rock-salt NaF (Fm-3m)
functional: the relaxation of a second structure type (r2SCAN)
theoretical change of the functional's gap to the zinc-blende form: -1.02 eV
change of volume to the zinc-blende form: 33.8 %